rSCAN gives CdSc2Zr (P4/mmm, no. 123) (remark: doubtful) a mean Fermi velocity of 2.501 10⁵ m/s.

DFT-PBEsol gives Ni2RhW (I4/mmm, no. 139) (-1.5% biaxial strain in the (100) plane) a mean Fermi velocity of 3.254 10⁵ m/s, an energy relative to the unstrained cell of 5.958 meV/atom and a mean in-plane stress, positive in tension of -5.346 GPa.

DFT (r2SCAN) predicts that AuZn2 (Immm) (on the lattice of AuAg2) (remark: doubtful) has a mean Fermi velocity of 12.37 10⁵ m/s.

DFT (r2SCAN) gives AlPbZnZr (Pmmm, no. 47) (remark: doubtful) a mean Fermi velocity of 6.247 10⁵ m/s.

DFT (r2SCAN) predicts that L12 LaSn3 (Pm-3m, no. 221) has a mean Fermi velocity of 6.593 10⁵ m/s.

HLE17 predicts that B11 AgTi (P4/nmm, no. 129) (+1.6% uniaxial strain along [110], other dimensions held) (remark: doubtful) has a mean Fermi velocity of 2.599 10⁵ m/s.

DFT-PBEsol gives AuSbSn (F-43m, no. 216) a mean Fermi velocity of 6.958 10⁵ m/s.

TM gives B19 PtV (+1.2% uniaxial strain along [100]) a mean Fermi velocity of 3.131 10⁵ m/s, an energy relative to the unstrained cell of 2.689 meV/atom and a uniaxial stress, positive in tension of 4.958 GPa.

mTASK predicts that Te2Se (P-3m1) has a mean Fermi velocity of 6.433 10⁵ m/s.

DFT-PBEsol gives Pd2Si (I4/mmm, no. 139) (remark: doubtful) a mean Fermi velocity of 7.907 10⁵ m/s.

AM05 predicts that BiCaIn2 (P4/mmm, no. 123) (remark: doubtful) has a mean Fermi velocity of 7.544 10⁵ m/s.

DFT-PBEsol gives CGaMo2 (P-6m2, no. 187) (+0.75% shear strain between [1-100] and [11-20]) a mean Fermi velocity of 3.657 10⁵ m/s, an energy relative to the unstrained cell of 0.246 meV/atom and a shear stress of 0.704 GPa.

LDA+SOC gives YbPd2Pt (P4/mmm) (+1.6% biaxial strain in the (001) plane) a mean Fermi velocity of 0.660 10⁵ m/s, an energy relative to the unstrained cell of 4.843 meV/atom and a mean in-plane stress, positive in tension of 3.053 GPa.

DFT-PBEsol gives FePdS2 (P-6m2, no. 187) (at 16 GPa) a mean Fermi velocity of 2.761 10⁵ m/s.

DFT-PBEsol predicts that Ni2Pd (P-3m1, no. 164) (+1.5% biaxial strain in the (0001) plane) has a mean Fermi velocity of 2.507 10⁵ m/s, a spin polarisation near the Fermi level of -77.78 %, a largest spin moment on one atom of 0.743 μB, a magnetocrystalline anisotropy (positive for an easy axis) of 0.125 meV/atom, a magnetocrystalline anisotropy per volume (positive for an easy axis) of 1.642 MJ/m³ and an orbital moment of the most magnetic element of 0.069 μB.

WC gives tetragonal CsO2 a mean Fermi velocity of 0.955 10⁵ m/s.